Simulation summary

* Mg₂RhIrO₈ (Cmmm): r2SCAN rms atomic displacement of magnesium per Cartesian direction at 0 K 0.050 angstrom, rms atomic displacement of rhodium per Cartesian direction at 0 K 0.030 angstrom, rms atomic displacement of iridium per Cartesian direction at 0 K 0.025 angstrom, rms atomic displacement of oxygen per Cartesian direction at 0 K 0.054 angstrom
* BaSrMgWO6 (F-43m), at 300 K: r2SCAN lattice thermal conductivity κL 2.1 W m-1 K-1, κL (isotopically pure) 2.2 W m-1 K-1, κ_lat (grain size 100 nm) 2.0 W m-1 K-1, phononic thermal diffusivity 0.84 mm²/s, heat-capacity-weighted anharmonic phonon linewidth as a percentage of frequency 5.1
* Ruddlesden-Popper Sr2HfO4 (I4/mmm): r2SCAN polaron-renormalized electron effective mass 1.6 m₀
* Bi₂Te₃ (P3̄m1), holes: HSE06+SOC maximum power factor per unit relaxation time (PF/τ) at 600 K 28 ×10¹⁰ W/(m K² s), maximum power factor per unit relaxation time (PF/τ) at 900 K 54 ×10¹⁰ W/(m K² s)